According to HSE06 hybrid DFT, Y6As2P3Bi (#5) (remark: doubtful: it includes the strain energy of another functional's geometry) has a formation energy from the elements of -1.68 eV per atom.
At the DFT (PBEsol) level, MnPt2Al4 (R-3m) shows a cell volume per atom of 14.9 Å³ per atom.
According to DFT (PBEsol), La2CuSn6 (#38) (remark: without LO-TO splitting) has a highest optical phonon frequency at Γ of 230 1/cm.
At the HSE06 hybrid DFT level, neutral Vac_Cu in PdCuZnAl (#99) (supercell of 32 atoms) shows an electronic density of states near the Fermi level (within about 0.4 eV) of 0.231 states/eV per atom.
At the DFT-LDA level, the (001) surface of RuPd2NiGe2 (P42/nmc) (12.7 Å film) shows an electronic density of states near the Fermi level (within about 0.2 eV) of 0.958 states/eV per atom.
At the r2SCAN meta-GGA level, a (001) thin film of LaPd4Sn6 (slab thickness of about 10 Å, surface indexed in the ordered cell) shows a work function of 4.52 eV.
According to r²SCAN+rVV10, a (010) slab of HfPtSi2 (#31) (slab thickness = 5.7 Å) (remark: doubtful) has an electronic density of states near the Fermi level (within about 0.2 eV) of 0.352 states/eV per atom.
According to MS1, a (100) slab of AgPb2ClBr4 (#12) (slab thickness = 17.8 Å) has an ionization potential (IP) of 6.31 eV.
According to DFT (PBEsol), VRh2Pt (Ama2) (remark: without LO-TO splitting) has a highest optical phonon frequency at Γ of 254 1/cm.
According to DFT (PBEsol), a (11-20) thin film of ScAuIn (roughly 9 Å in thickness, outermost In sites occupied by Ga) has a work function of 4.17 eV.
According to DFT (PBEsol), a (11-20) slab of TaVCrC2 (#160) (slab thickness = 8.9 Å) has a magnetic moment of 0.11 Bohr magnetons per atom.
According to HSE06 hybrid DFT, a (100) slab of TaTi2Si3 (#10) (slab thickness = 8.4 Å) has an electronic density of states near the Fermi level (within about 0.2 eV) of 0.567 states/eV per atom.
According to DFT-LDA, neutral Vac_Ga in CuGaAl (#129) (24-atom supercell, referenced to the pure elements) (remark: doubtful: it includes the strain energy of another functional's geometry) has an E_f of 1.74 eV.
According to HSE06 hybrid DFT, a (110) slab of Fe4Ir (#87) (slab thickness = 9.1 Å) has a work function of 3.61 eV.
According to DFT (PBEsol), a (010) slab of AuAlS2 (#13) (slab thickness = 10.6 Å) has a conduction band minimum below the vacuum level of 4.06 eV.
At the PBEsol+SOC level, Ge substituting for Sb in Mg2InSbN4 (Pmn21) (1 in 4) (remark: doubtful: the moment doesn't fit the electron count, so bands are partly filled on this k-mesh) shows a net magnetic moment of the simulation cell (spin only) of 0.893 Bohr magnetons, a largest on-site spin moment of 0.201 Bohr magnetons and a maximum absolute site-resolved orbital moment m_orb of 0.001 Bohr magnetons.